DFT results

* ScRhCuSi2 [I-4m2], neutral antisite silicon on the rhodium sublattice (Si_{Rh}), calculated in a cell of 25 atoms: HSE06 electronic DOS in a window of about ±0.4 eV centered on the Fermi energy 0.349 states/eV per atom
* Ti5Pt3 [P-4m2]: BEEF-vdW electronic DOS in a window of about ±0.4 eV centered on the Fermi energy 0.941 states/eV per atom
* VPt4SSe9 [P3m1]: r2SCAN+D3(BJ) electronic DOS in a window of about ±0.4 eV centered on the Fermi energy 0.289 states/eV per atom, spin polarization ratio near the Fermi energy 55.08 %, maximum local spin moment 1.650 μ_B
* HfRh6Ge3P [P-6m2], arsenic at the germanium position (As_{Ge}), 1 in every 9 substituted: r2SCAN+rVV10 electronic DOS in a window of about ±0.4 eV centered on the Fermi energy 0.454 states/eV per atom
* YScInAl [P4mm], neutral scandium vacancy (V_{Sc}), calculated in a cell of 32 atoms: r2SCAN electronic DOS in a window of about ±0.4 eV centered on the Fermi energy 0.556 states/eV per atom
* Ca3Cu2Ni2As4 [P-3m1]: HSE12s electronic DOS in a window of about ±0.4 eV centered on the Fermi energy 0.298 states/eV per atom
* beta-Ta2N, bromine at the nitrogen position (Br_{N}) (site 1 of 2), 1 in every 9 substituted: PBEsol electronic DOS in a window of about ±0.4 eV centered on the Fermi energy 0.525 states/eV per atom
* YScSb2 [P-3m1], neutral yttrium vacancy (V_{Y}), calculated in a cell of 36 atoms: PBEsol electronic DOS in a window of about ±0.4 eV centered on the Fermi energy 0.323 states/eV per atom
* La3YPt8 [Cm], Hf substituting for La (next to 4 La and 12 Pt), 1 in 9: TM (remark: doubtful: the average over energy may be far from the value at the Fermi level itself, and can even change the other way) electronic DOS in a window of about ±0.4 eV centered on the Fermi energy 0.525 states/eV per atom
* LaRhGa5 [P4/mmm], neutral interstitial boron atom (B_{i}), calculated in a cell of 28 atoms: v2-sregTM electronic DOS in a window of about ±0.4 eV centered on the Fermi energy 0.361 states/eV per atom
* Ti4Pd [I4/mmm]: HSE03 electronic DOS in a window of about ±0.4 eV centered on the Fermi energy 1.011 states/eV per atom
* CaTi2O4 [Cmcm], zirconium at the titanium position (Zr_{Ti}), 1 in every 12 substituted: PBEsol electronic DOS in a window of about ±0.4 eV centered on the Fermi energy 0.415 states/eV per atom
* Ti3Hf2C2N3 [R-3m], neutral carbon vacancy (V_{C}), calculated in a cell of 40 atoms: r2SCAN electronic DOS in a window of about ±0.4 eV centered on the Fermi energy 0.331 states/eV per atom
* ZrTi3C2S2 [P3m1], neutral carbon vacancy (V_{C}) (next to 6 Ti), calculated in a cell of 32 atoms: LDA electronic DOS in a window of about ±0.4 eV centered on the Fermi energy 0.440 states/eV per atom
* IrRhCuSi [F-43m], neutral Si vacancy, 32-atom cell: r2SCAN (remark: doubtful: the average over energy may be far from the value at the Fermi level itself, and can even change the other way) electronic DOS in a window of about ±0.4 eV centered on the Fermi energy 0.686 states/eV per atom
* Ta2WVS8 [Imm2]: HSE06+D3(BJ) electronic DOS in a window of about ±0.4 eV centered on the Fermi energy 0.397 states/eV per atom
* Ca2Ir3RhP4 [C222], tellurium at the phosphorus position (Te_{P}) (site 1 of 3), 1 in every 12 substituted: PBEsol electronic DOS in a window of about ±0.4 eV centered on the Fermi energy 0.480 states/eV per atom
* La2Ni4Sb2CN [C2/m]: r2SCAN electronic DOS in a window of about ±0.4 eV centered on the Fermi energy 0.680 states/eV per atom, GH 48.89 GPa, aggregate Young's modulus Y (VRH) 128.5 GPa, energy of mixing ΔE_mix (reference states: LaNi2SbN and LaNi2SbC, both in space group Cmcm) 1.805 meV atom⁻¹, isotropic Poisson ratio (VRH) 0.314, longitudinal wave speed cL in a polycrystal 4.806 km/s
* tetragonal YC2 [I4/mmm], boron at the carbon position (B_{C}), 1 in every 16 substituted: optB88-vdW electronic DOS in a window of about ±0.4 eV centered on the Fermi energy 0.261 states/eV per atom
* La4PtSeS2 [Imma]: HSE06 electronic DOS in a window of about ±0.4 eV centered on the Fermi energy 0.515 states/eV per atom
* Hf3Ta2NbC6 [P-1], neutral O interstitial, 24-atom cell: MS-B86bl electronic DOS in a window of about ±0.4 eV centered on the Fermi energy 0.254 states/eV per atom
* A15 Mo3Si [Pm-3n], gold at the molybdenum position (Au_{Mo}), 1 in every 24 substituted: HSE12s electronic DOS in a window of about ±0.4 eV centered on the Fermi energy 0.429 states/eV per atom
* Ca2Pt7ZnP3 [I-4m2], palladium at the platinum position (Pd_{Pt}) (site 1 of 4), 1 in every 14 substituted: r2SCAN+SOC electronic DOS in a window of about ±0.4 eV centered on the Fermi energy 0.308 states/eV per atom
* Mg5AgZn2 [I4/mcm], cadmium at the zinc position (Cd_{Zn}), 12.5% Cd doping: PBEsol electronic DOS in a window of about ±0.4 eV centered on the Fermi energy 0.330 states/eV per atom
* ScZrP2 [P4/mmm]: HISS electronic DOS in a window of about ±0.4 eV centered on the Fermi energy 0.240 states/eV per atom
* La2AuZnSi2 [P-6m2]: SOGGA electronic DOS in a window of about ±0.4 eV centered on the Fermi energy 0.684 states/eV per atom
* YRh3P [I4mm]: PBEsol electronic DOS in a window of about ±0.4 eV centered on the Fermi energy 0.628 states/eV per atom
* Y5S6 [C2/m], neutral yttrium vacancy (V_{Y}) (site 3 of 3), calculated in a cell of 33 atoms: PBEsol electronic DOS in a window of about ±0.4 eV centered on the Fermi energy 0.286 states/eV per atom
* Pd2Si [P31m], nickel at the palladium position (Ni_{Pd}) (4-fold site), 1 in every 18 substituted: PBEsol electronic DOS in a window of about ±0.4 eV centered on the Fermi energy 0.229 states/eV per atom
* Pd2Au2Cu [C2/m], cadmium at the palladium position (Cd_{Pd}) (next to 7 Au, 3 Cu and 2 Pd), 12.5% Cd doping: HSE03 electronic DOS in a window of about ±0.4 eV centered on the Fermi energy 0.282 states/eV per atom
* TiMnRuAl [F-43m], cobalt at the manganese position (Co_{Mn}), 1 in every 8 substituted: PBEsol electronic DOS in a window of about ±0.4 eV centered on the Fermi energy 0.739 states/eV per atom, spin polarization ratio near the Fermi energy -73.63 %, maximum local spin moment 2.312 μ_B
* ScZr3O [Pm-3m], Ti substituting for Sc, 1 in 8: r2SCAN-L electronic DOS in a window of about ±0.4 eV centered on the Fermi energy 0.936 states/eV per atom